With DFT-HSE06, we obtain for an O vacancy near the interface of amorphous Al2O3 on amorphous InGaZnO4 (6.4 Å into the amorphous InGaZnO4 from interface 1, at a site bonded to 2 In + 2 Zn) (remark: one site in one model; the defect moves or rebonds away from this site) a net spin magnetic moment in charge state +2 of 0.00 Bohr magnetons and a shortest Zn–In separation across the vacancy, charge state +2 of 3.19 Å.

Calculations on the reaction C2H5O* → C2H4 + O* + H* at a full inhibitor layer of ethanol (bound by EtOH + OH* → C2H5O* + H2O; 3.4 per nm²) on amorphous WO3 with 4.1 OH per nm² (a model of tungsten's native oxide) (1.46 nm² cell) with r2SCAN+rVV10 (remark: may be too low, as electrons probably enter the slab's coarsely sampled conduction band; one patch of a glass that a learned potential made) yield an atoms-in-molecules (AIM) charge of the reacting H atom at the transition state of 0.41 e.

With DFT-r2SCAN, we obtain for an O monovacancy paired with a F atom occupying an O lattice site in monoclinic hafnia (space group P21/c, No. 14) (most stable geometry for each charge state) (remark: the pair may not be bound; not checked against measurements) a V_rel (q = +3, EF = VBM) of 0.1 Å³, a ΔV_rel (q = +3, EF = EC) of 2.7 Å³, a ∂E^f/∂ε_biax, (001) plane, tensile ε > 0, q = +3, EF = VBM of 21 meV/% and a dE_f/dε (uniaxial stress ∥ [100], tensile ε > 0, q = +3, EF = E_VBM) of 84 meV/%.

With harmonic transition-state theory on RPBE//rev-vdW-DF2, we obtain for CH3CH* → CH3* + CH* on Mo(321) a lg(k_fwd/s⁻¹) at 200 °C of 4.8, a lg(k_fwd/s⁻¹) at 300 °C of 6.2, a lg(k_fwd/s⁻¹) at 400 °C of 7.3 and a base-10 logarithm of the per-site reverse rate constant in s⁻¹ at 300 °C and unit coverages of -2.6.